{"compound": "freestanding (010)-oriented HfO2 thin film 6 cation layers thick, cut from the ferroelectric orthorhombic Pca2_1 phase", "system": "polar axis: c, biaxial strain: -1.5%, adsorbates: none", "method": "r2SCAN+rVV10", "remark": "not checked against measurements; it may have no barrier to the lower form; only metastable", "tensile (+) or compressive (−) surface stress along the cell's 4.96 Å axis [N/m]": 3.86, "surface stress component perpendicular to the 4.96 Å axis (positive in tension) [N/m]": 4.62, "unsigned shear surface stress along the cell's 4.96 Å side [N/m]": 0.02}
{"compound": "zircon-type ZrSiO4", "system": "phosphorus atom occupying a silicon lattice site (PSi), charge -2, spin 1/2, about C1 symmetry, nucleus: O with 1 Si at 1.67 Å and 2 Zr at 2.12 to 2.14 Å, 2.72 Å from the atom with the most spin", "method": "HSE06", "remark": "this charge is never the stable one", "¹⁷O hyperfine coupling (Axx + Ayy + Azz)/3 [MHz]": -17.1, "¹⁷O anisotropic hfi parameter (A∥ − a)/2 [MHz]": -1.71, "¹⁷O quadrupolar coupling constant CQ [MHz]": -2.38, "asymmetry of the EFG tensor": 0.45, "net spin within the atom's Voronoi cell [electrons]": 0.012, "s-orbital spin population in the atom's PAW sphere [electrons]": 0.002}
{"compound": "gaseous NbF5(SMe2)", "system": "name: (dimethyl sulfide)pentafluoroniobium", "method": "ωB97M-V without VV10//ωB97X-D3(BJ)", "remark": "not checked against measurements", "mean electronic polarisability at zero frequency [Å3]": 13.2}
{"compound": "SiO2 on Si0.5Ge0.5(001) strained to Si", "system": "Si dangling bond (backed by two Si and one Ge, a centre of the Pb family) near the interface, 0.9 Å into the Si0.5Ge0.5 from interface 1, total charge 0, reaction: Si• + HF → Si-F + H", "method": "HSE06", "remark": "one path at one site in one model; the released atom ends up bonded, not free; an end point may not be fully relaxed; more than one step, with one saddle converged; the path dips below its end; not checked against measurements", "ETS − EFS [eV]": 1.36}
{"compound": "α-cristobalite SiO2(101) with 4.9 single silanols per nm²", "system": "band of the Si-O stretch of OH bonded to Si (mixed with the motion of the slab's own bonds; 3 modes per cell) at the reacting site before the step Hf-O-H* + ZnEt2 → Hf-O-ZnEt* + C2H6 (earlier: HfCl4 binds at O-H and loses Cl as HCl, then H2O replaces the grafted group's Cl with OH, releasing HCl (three times)), 1.6 nm² cell", "method": "PBEsol", "remark": "not checked against measurements; rough, from few k-points", "total in-plane IR intensity per cell (both components added) [km/mol]": 260}
{"compound": "MoSi2 (molybdenum disilicide)", "space_group": "I4/mmm", "system": "decohesion at a (001) layer of niobium atoms substituting for molybdenum, C11b structure, Nb sheet of 2.44 nm⁻² or 1 per 4 primitive surface cells, uncharged cell, fracture plane between atomic layers spaced 1.33 Å, Si outermost on each face, relaxed cleaved surface carrying the Nb", "method": "r2SCAN", "work function φ (of the face with Nb) [eV]": 4.4}
{"compound": "hydroxylated (0001) surface of α-Al2O3 with a bridging OH density of 15.3 nm⁻²", "system": "Ga atom (in Cl3Ga; bonded to 3 Cl, and to O of the surface; one of 2 alike) of reacted Ga2Cl6 (split into 2 × Cl3Ga (on O)), surface coverage 0.73 nm⁻²", "method": "r2SCAN+rVV10", "remark": "other products may be lower", "shortest Ga–Cl bond [Å]": 2.16, "length of the longest gallium–chlorine bond [Å]": 2.17, "r(Ga_ads–O_surf) [Å]": 1.94, "height above the topmost non-hydrogen atom of the adsorbate-free surface [Å]": 2.1}
{"compound": "C on O's site with added H near the interface of amorphous HfO2 on amorphous InGa3Zn2O8", "system": "0.1 Å into the amorphous HfO2 from interface 1", "method": "HISS", "remark": "one site in one model; one charge is only metastable; includes a wider rearrangement of the stack; its depth differs with its charge; the same calculation in HSE06 missed its lab check", "Fermi level above the amorphous InGa3Zn2O8 VBM at which charge states +5 and +4 have equal formation energy [eV]": 5.00, "Fermi level above the amorphous InGa3Zn2O8 VBM at which charge states +1 and 0 have equal formation energy [eV]": 4.92}